With r2SCAN+U+rVV10, we obtain for Rb₂VBr₂Cl₄ (space group I4/mmm, no. 139) a m_e* in the ab plane of 2.1 m_0 and an electron effective mass along c of 6.7 m_0.
Calculations on K3CeBi2Te6 (space group C2/m) with r2SCAN+rVV10 yield an electron effective mass along the a axis of 8.1 m_0 and an electron effective mass along b of 8.1 m_0.
Calculations on NiCrO₄ (nickel chromate) (space group C2/m, no. 12) with r2SCAN+U yield an electron effective mass at 8° from the c axis of 2.8 m_0, an electron effective mass along b of 5.4 m_0 and an electron effective mass at 8° from the normal to the bc plane of 18 m_0.
With DFT (r2SCAN), we obtain for Zn₂SeS (space group P3m1, no. 156) a m_e* in the ab plane of 0.19 m_0 and an electron effective mass along c of 0.17 m_0.
Calculations on RbNa3SnO4 (space group I41/a) with DFT (r2SCAN) yield a m_e* in the ab plane of 0.43 m_0 and an electron effective mass along c of 0.44 m_0.
With r2SCAN+rVV10, we obtain for CuSnH₂F₈ (space group P-1, no. 2) an electron effective mass at 20° from [1−1−1] of 11 m_0 and an electron effective mass at 14° from [101] of 15 m_0.
With r2SCAN+U, we obtain for Na3Fe(CO3)(PO4) (space group P21/m) an electron effective mass at 19° from the normal to the bc plane of 1.5 m_0, an electron effective mass at 19° from the c axis of 1.6 m_0 and an electron effective mass along b of 1.8 m_0.
Calculations on PdGa2I8 (space group C2/m) with r2SCAN+rVV10 yield an electron effective mass along b of 2.5 m_0, an electron effective mass at 9° from [101] of 4.6 m_0 and an electron effective mass at 24° from [10−1] of 27 m_0.
With DFT (r2SCAN), we obtain for LaCrO₄F (space group C2/m, no. 12) an electron effective mass at 4° from [10−1] of 2.1 m_0, an electron effective mass along b of 2.5 m_0 and an electron effective mass at 16° from [101] of 2.5 m_0.
With r2SCAN+rVV10, we obtain for Rb₂MnHf₂Se₆ (space group C2/m, no. 12) an electron effective mass along the a axis of 0.51 m_0, an electron effective mass along b of 0.79 m_0 and an out-of-plane (⊥ ab) electron effective mass m* of 2.8 m_0.
Calculations on Cu2CoSiO5 (space group C2/m) with r2SCAN+U yield an electron effective mass along the a axis of 5.7 m_0 and an electron effective mass along b of 8.8 m_0.
Calculations on Fr2Na3Br5 (space group C2/m) with r2SCAN+rVV10 yield an electron effective mass along b of 0.33 m_0 and a conduction-band effective mass normal to that direction of 0.34 m_0.
Calculations on Cs₃NdBi₂Te₆ (space group C2/m, no. 12) with r2SCAN+rVV10 yield an electron effective mass m_e* at 3° from a of 0.33 m_0, an electron effective mass along b of 0.40 m_0 and an electron effective mass at 3° from c* of 4.2 m_0.
With DFT (r2SCAN), we obtain for GdYScSbO₇ (space group Imma, no. 74) an electron effective mass along c of 0.56 m_0, an electron effective mass along the a axis of 0.62 m_0 and an electron effective mass along b of 0.65 m_0.
With r2SCAN+rVV10, we obtain for C₁₀H₈Cl₄O₆Pb (space group C2/c, no. 15) an electron effective mass along b of 2.6 m_0, an electron effective mass m_e* at 11° from a of 3.6 m_0 and an electron effective mass at 11° from c* of 18 m_0.
Calculations on CsTmS₂ (space group P6₃/mmc, no. 194) with r2SCAN+rVV10 yield a m_e* in the ab plane of 0.45 m_0 and an electron effective mass along c of 0.53 m_0.